Computed values

Task: estimate the HISS result for TaRhAgCu (F-43m) (remark: without LO-TO splitting).
Answer: highest-frequency Γ mode without LO–TO splitting 191 cm^-1

Q: What does HSE06 give for La2TiNbGe2 (P-4m2) (+2% biaxial strain in the (001) plane, other dimensions held) (remark: without LO-TO splitting)?
A: The highest-frequency Γ mode without LO–TO splitting is 246 cm^-1.